Nickel at an interstitial site (Ni_i) in 4H-SiC (P63mc, No. 186) (4H polytype, charge +1, spin 1/2, about Cs symmetry, nucleus: Ni with 4 C at 1.90 to 2.07 Å and 6 Si at 2.22 to 2.37 Å, part of the defect and with the most spin) was studied in PBEsol on HSE06 geometries (remark: transition-metal guests' couplings missed their lab check; the orbital term is left out, and may be large), where its axial nickel-61 hyperfine coupling constant b (convention A∥ = a + 2b) equals 28.4 MHz.
Within DD-PBE0 on HSE06 geometries, nickel at an interstitial site (Ni_i) in hexagonal GaN (charge +1, spin 1/2, about Cs symmetry, nucleus: Ni with 3 N at 1.92 to 1.98 Å and 6 Ga at 2.31 to 2.46 Å, part of the defect and with the most spin) (remark: transition-metal guests' couplings missed their lab check; the orbital term is left out, and may be large) is found to have an axial nickel-61 hyperfine coupling constant b (convention A∥ = a + 2b) of 79.3 MHz.
Nickel at an interstitial site (Ni_i) in monoclinic HfO2 (charge +1, spin 1/2, about Ci symmetry, nucleus: Ni with 4 O at 1.98 to 1.99 Å and 2 Hf at 2.47 to 2.48 Å, part of the defect and with the most spin) was studied in DD-PBE0 on HSE06 geometries (remark: transition-metal guests' couplings missed their lab check; the orbital term is left out, and may be large), where its axial nickel-61 hyperfine coupling constant b (convention A∥ = a + 2b) equals 85.1 MHz.